When InNaO (space group P4/mmm) (+2% biaxial strain in the (001) plane, other dimensions held) is calculated with rev-vdW-DF2, the electronic DOS in a window of about ±0.2 eV centered on the Fermi energy is 0.228 states/eV per atom, the mean Fermi velocity ⟨vF⟩ is 5.350 10⁵ m/s, the total energy per atom referenced to zero strain is 3.697 meV per atom and the half-trace of the in-plane stress tensor (compression negative) is 1.651 GPa.
When Fe3Co2Mn (space group Cmmm) is calculated with GGA-PBE, the total magnetic moment per atom is 2.17 μB/atom.